First-principles data

Task: estimate the r2SCAN result for Hf2N2S (P-3m1).
Answer: hole mass in the heaviest direction 0.59 mₑ, density-of-states mass of the holes 0.47 mₑ, holes' distance to the next band at their edge 1.00 eV and holes' least distance to the next band, among the states near their edge 0.89 eV

Q: What does r2SCAN+rVV10 give for In3Tl3TeS2 (P31m)?
A: The formation energy is -0.4 eV per atom.

Q: What does r2SCAN give for the Ta-Al compound Ta3Al (Pm-3n)?
A: The density is 13.61 g/cm³, the energy above competing phases is 72 meV/atom, the cohesive energy is 7.02 eV/atom and the states at Fermi level is 1.35 per eV per atom.

When CaCO3 (R-3c) is measured, the cohesive energy is 2849.3 kJ/mol (298 K, standard enthalpy of atomisation). When CaCO3 (hexagonal) is measured, the density is 2.71 g/cm³ (single crystal).
Task: estimate the r2SCAN result for CaCO3 (P2_1/m).
Answer: density 2.87 g/cm³, energy above competing phases 19 meV/atom and cohesive energy 6.06 eV/atom

Task: estimate the r2SCAN result for Mg2RhSi (F-43m).
Answer: density 5.02 g/cm³, energy above competing phases 261 meV/atom, cohesive energy 3.71 eV/atom and states at Fermi level 0.31 per eV per atom

Q: What does Boltzmann equation in PET-MAD, on a structure that the potential relaxed and DFT didn't give for the mercury palladium fluoride HgPdF4 (I4/mcm) (temperature: 300)?
A: The share of the lattice thermal conductivity that is tunnelling between modes at 300 K by the Boltzmann equation in a learned potential is 16 %, the share of the heat-carrying phonons' scattering that is by four-phonon collisions at 300 K by the Boltzmann equation in a learned potential is 14 % and the free path beyond which half of the heat is carried at 300 K by the Boltzmann equation in a learned potential is 11.2 nm.

Task: estimate the r2SCAN+rVV10 result for the cesium lithium hafnium selenide CsLiHfSe3 (Cmcm).
Answer: formation energy -1.6 eV per atom

Task: estimate the a learned potential, harmonic, on a structure that the potential relaxed and DFT didn't result for AlKSiO4 (I-4).
Answer: lowest optical phonon at Γ (negative if imaginary) by a learned potential 101 cm⁻¹, highest phonon at Γ without the LO shift by a learned potential 1042 cm⁻¹, lowest phonon among the waves that double the cell (negative if imaginary) by a learned potential 23 cm⁻¹, most imaginary phonon (negative, or 0 if there is none) by a learned potential 0 cm⁻¹, top of the phonon spectrum by a learned potential 1131 cm⁻¹ and mean phonon frequency by a learned potential 463 cm⁻¹